β-Si3N4(0001) with 6.0 NH2 and 6.0 NH per nm², etch step (*N)2(*NH)Si(OCH3) + HF(g) + H2O(g) → (*N)2(*NH)SiF + CH3OH(g) + H2O(g) (HF replacing OCH3, with H2O as the proton's relay), 1.50 nm² cell; transition-state theory on rev-vdW-DF2//r²SCAN+rVV10 (remark: r2SCAN+rVV10 missed its lab check on barriers; a lower path may exist; a proton is already shared or passed in the adsorbed state); log10 of the rate constant of crossing the barrier in s⁻¹ (from the adsorbed state, 25 °C) -20.7; log10 of the rate constant of crossing the barrier in s⁻¹ (from the adsorbed state, 250 °C) -7.2; log10 of the rate constant of crossing the barrier in s⁻¹ (from the adsorbed state, 600 °C) 0.0
α-cristobalite SiO2(101) with 4.9 single silanols per nm², reaction O-W(NtBu)2(NMe2)* + O3 → O-W(NtBu)2(NMeCH2-OOOH)* (oxidant's insertion; following O-H* + W(NtBu)2(NMe2)2 → O-W(NtBu)2(NMe2)* + HNMe2; the grafted W is bonded to one O of the surface), 1.63 nm² cell; transition-state theory on r²SCAN+rVV10 (remark: not checked against measurements; a higher saddle may lie on the way; a lower path may exist; an electron probably moves on adsorption; one determinant describes ozone poorly; the surface has already gained unpaired spins); log10 of the rate constant of crossing the barrier in s⁻¹ (from the adsorbed state, 100 °C) 3.8; log10 of the rate constant of crossing the barrier in s⁻¹ (from the adsorbed state, 200 °C) 5.9; log10 of the rate constant of crossing the barrier in s⁻¹ (from the adsorbed state, 300 °C) 7.2; log10 of the rate constant of crossing the barrier in s⁻¹ (from the adsorbed state, 400 °C) 8.2
hydroxylated α-Al<sub>2</sub>O<sub>3</sub> substrate, (0001) face, bridging OH site density 15.3 nm⁻², reaction O-SiMe3* + [AlMe2(OiPr)]2 → O-Al2Me3(OiPr)2* + SiMe4 (inhibitor's displacement; following O-H* + SiMe3(NMe2) → O-SiMe3* + HNMe2; the grafted Si is bonded to one O of the surface), 1.37 nm² supercell; transition-state theory on r²SCAN+rVV10 (remark: not checked against measurements); log10 of the rate constant of crossing the barrier in s⁻¹ (from the adsorbed state, 100 °C) -40.2; log10 of the rate constant of crossing the barrier in s⁻¹ (from the adsorbed state, 200 °C) -29.1; log10 of the rate constant of crossing the barrier in s⁻¹ (from the adsorbed state, 300 °C) -21.8; log10 of the rate constant of crossing the barrier in s⁻¹ (from the adsorbed state, 400 °C) -16.7
H-covered Si(111), reaction SnCl2(g) + H* → SnHCl2* (insertion in a surface bond) at a surface Si atom, 1.15 nm² cell; transition-state theory on rev-vdW-DF2//r²SCAN+rVV10 (remark: not checked against measurements); log10 of the rate constant of crossing the barrier in s⁻¹ (from the adsorbed state, 800 °C) 5.5; log10 of the rate constant of crossing the barrier in s⁻¹ (from the adsorbed state, 1000 °C) 6.5
otherwise bare Ge(001)-(2×1), reaction SnH2* → SnH* + H* (decomposition of an adsorbed fragment; the group's H moves to a surface Ge atom that is two bonds from its site) bridging the two atoms of one dimer (Ge and Ge), 2.56 nm² supercell; transition-state theory on RPBE//r²SCAN+rVV10 (remark: r2SCAN+rVV10 missed its lab check on barriers); log10 of the rate constant of crossing the barrier in s⁻¹ (300 °C) 9.0; log10 of the rate constant of crossing the barrier in s⁻¹ (400 °C) 9.5; log10 of the rate constant of crossing the barrier in s⁻¹ (500 °C) 9.9
hydrogen-covered AlN(0001), reaction N2H4(g) + H* → N2H3* + H2(g) (exchange with a surface group; the molecule's H atom bonds to the surface group's H atom, and the rest of the molecule stays on the surface) at a surface Al atom, top layer 75% H-covered, surface cell of 1.00 nm²; transition-state theory on HSE06-D3(BJ)//r²SCAN+rVV10 (remark: not checked against measurements); log10 of the rate constant of crossing the barrier in s⁻¹ (from the adsorbed state, 1100 °C) 11.3; log10 of the rate constant of crossing the barrier in s⁻¹ (from the adsorbed state, 1350 °C) 11.6; log10 of the rate constant of crossing the barrier in s⁻¹ (from the adsorbed state, 1600 °C) 11.8
otherwise bare Si(001)-2×1 with one Ge atom in the nearest like top site that isn't bonded to the site, reaction SiH2Cl* → SiHCl* + H* (decomposition of an adsorbed fragment; the group's H moves to a surface Si atom that is three or more bonds from its site, and its Si atom bonds to a surface Ge atom that is two bonds from its site) at the two atoms of one dimer (Si-SiH2Cl and Si-Cl), 2.36 nm² supercell; transition-state theory on r²SCAN+rVV10 (remark: this method missed its lab check on barriers; a bare dimer is flat rather than buckled in some state; a spin crossing wasn't calculated; a structure isn't fully relaxed; the reference surface relaxed to a lower form); log10 of the rate constant of crossing the barrier in s⁻¹ (400 °C) 6.0; log10 of the rate constant of crossing the barrier in s⁻¹ (600 °C) 7.6; log10 of the rate constant of crossing the barrier in s⁻¹ (800 °C) 8.6; log10 of the rate constant of crossing the barrier in s⁻¹ (1000 °C) 9.3
amorphous InGaZnO<sub>4</sub> with a surface OH density of 6.9 nm⁻², reaction O-InEt2* + H2O → O-InEt(OH)* + C2H6 (co-reactant's ligand exchange; following O-H* + InEt3 → O-InEt2* + C2H6; the grafted In is bonded to two O of the surface), cell area 1.16 nm²; transition-state theory on r²SCAN+rVV10 (remark: this method missed its lab check on barriers; one patch of a glass that a learned potential made; other bonds change too; the barrier may be largely the molecule's release from another site); log10 of the rate constant of crossing the barrier in s⁻¹ (from the adsorbed state, 400 °C) 3.3